Simulation summary

crystal & system & theory & remark & result \\
\hline
the gas-phase reaction W(PF3)5 → W(PF3)4 + PF3 & - & ωB97M(2)//PBE0-D3(BJ) & this method missed its lab check & BDE at 298 K 196.7 kJ mol⁻¹ \\
gas-phase reaction BMe2Et → BMeEt + Me & - & r2SCAN-D4//PBE0-D3(BJ) & not checked against measurements & BDE at 298 K 400.3 kJ mol⁻¹ \\
gas-phase reaction Se(tBu)Cl → SeCl + tBu & - & CCSD(T)//PBE0-D3(BJ) & - & BDE at 298 K 258.5 kJ mol⁻¹ \\
gas-phase reaction ZnH(NEtMe) → ZnH + NEtMe & - & ωB97M-V//PBE0-D3(BJ) & not checked against measurements; unsure, as CCSD(T) disagrees & BDE at 298 K 294.0 kJ mol⁻¹; Gibbs free energy of reaction at 298 K and 1 bar 246 kJ mol⁻¹; Gibbs free energy of reaction at 500 K and 1 bar 213 kJ mol⁻¹; Gibbs free energy of reaction at 700 K and 1 bar 181 kJ mol⁻¹ \\
gas-phase reaction Hf(MeCp)(NMe2)3 → Hf(MeCp)(NMe2)2 + NMe2 & - & ωB97M-V//PBE0-D3(BJ) & not checked against measurements & BDE at 298 K 376.1 kJ mol⁻¹; Gibbs free energy of reaction at 298 K and 1 bar 316 kJ mol⁻¹; Gibbs free energy of reaction at 500 K and 1 bar 276 kJ mol⁻¹; Gibbs free energy of reaction at 700 K and 1 bar 236 kJ mol⁻¹ \\
gas-phase reaction Hf(MeCp)(OiPr)3 → Hf(MeCp)(OiPr)2 + OiPr & - & PBE0-D3(BJ) & not checked against measurements & BDE at 298 K 454.5 kJ mol⁻¹; reaction entropy ΔS_r (298 K, 1 bar) 193 J/(mol K) \\
gas-phase reaction GaMe2(OEt) → GaMe2 + OEt & - & PBE0-D3(BJ) & not checked against measurements & BDE at 298 K 376.2 kJ mol⁻¹; reaction entropy ΔS_r (298 K, 1 bar) 180 J/(mol K) \\
gas-phase reaction AgCl → Ag + Cl & - & CCSD(T)//PBE0-D3(BJ) & - & BDE at 298 K 303.4 kJ mol⁻¹ \\
gas-phase reaction SiPhF3 → SiF3 + Ph & - & PBE0-D3(BJ) & not checked against measurements & BDE at 298 K 442.0 kJ mol⁻¹; reaction entropy ΔS_r (298 K, 1 bar) 174 J/(mol K) \\
gas-phase reaction GaMeCl2 → GaCl2 + Me & - & CCSD(T)//PBE0-D3(BJ) & not checked against measurements & BDE at 298 K 320.1 kJ mol⁻¹ \\
the gas-phase reaction Si3H8 → SiH(SiH3)2 + H & - & r2SCAN-D4//PBE0-D3(BJ) & - & BDE at 298 K 343.6 kJ mol⁻¹ \\
the gas-phase reaction Cu(acac)(N2) → Cu(acac) + N2 & acac: acetylacetonato & ωB97M(2)//PBE0-D3(BJ) & this method missed its lab check & BDE at 298 K 88.3 kJ mol⁻¹ \\
gas-phase reaction Hf(tBu)4 → Hf(tBu)3 + tBu & - & ωB97M(2)//PBE0-D3(BJ) & not checked against measurements; the functionals disagree widely & BDE at 298 K 303.6 kJ mol⁻¹ \\
the gas-phase reaction GaMe2(CH2Ph) → GaMe2 + CH2Ph & - & r2SCAN-D4//PBE0-D3(BJ) & not checked against measurements & BDE at 298 K 240.5 kJ mol⁻¹ \\
gas-phase reaction In(dmae)3 → In(dmae)2 + dmae & dmae: 2-dimethylaminoethoxo & ωB97M(2)//PBE0-D3(BJ) & not checked against measurements & BDE at 298 K 351.2 kJ mol⁻¹ \\
gas-phase reaction SnH2(py) → SnH2 + pyridine & py: pyridine & ωB97M(2)//PBE0-D3(BJ) & not checked against measurements & BDE at 298 K 95.7 kJ mol⁻¹ \\
gas-phase reaction GaCl3(NCMe) → GaCl3 + MeCN & NCMe: acetonitrile & CCSD(T)//PBE0-D3(BJ) & - & BDE at 298 K 85.7 kJ mol⁻¹ \\
the gas-phase reaction ScCl3(PMe3) → ScCl3 + PMe3 & - & r2SCAN-D4//PBE0-D3(BJ) & not checked against measurements & BDE at 298 K 152.5 kJ mol⁻¹ \\
gas-phase reaction LaCl2(NMe2) → LaCl2 + NMe2 & - & ωB97M(2)//PBE0-D3(BJ) & not checked against measurements & BDE at 298 K 367.7 kJ mol⁻¹ \\
gas-phase reaction As(SiH3)Cl2 → AsCl2 + SiH3 & - & r2SCAN-D4//PBE0-D3(BJ) & - & BDE at 298 K 219.4 kJ mol⁻¹ \\
gas-phase reaction SiMe3(Me-amd) → SiMe3 + Me-amd & Me-amd: N,N'-dimethylacetamidinato & r2SCAN-D4//PBE0-D3(BJ) & not checked against measurements & BDE at 298 K 363.1 kJ mol⁻¹ \\
the gas-phase reaction WF5(SH) → WF5 + SH & - & CCSD(T)//PBE0-D3(BJ) & not checked against measurements & BDE at 298 K 229.4 kJ mol⁻¹ \\
gas-phase reaction VMeCl3 → VCl3 + Me & - & ωB97M-V//PBE0-D3(BJ) & unsure, as CCSD(T) disagrees & BDE at 298 K 162.9 kJ mol⁻¹; Gibbs free energy of reaction at 298 K and 1 bar 118 kJ mol⁻¹; Gibbs free energy of reaction at 500 K and 1 bar 87 kJ mol⁻¹; Gibbs free energy of reaction at 700 K and 1 bar 57 kJ mol⁻¹ \\
gas-phase reaction Hf(OMe)3(SH) → Hf(OMe)3 + SH & - & CCSD(T)//PBE0-D3(BJ) & not checked against measurements & BDE at 298 K 397.2 kJ mol⁻¹ \\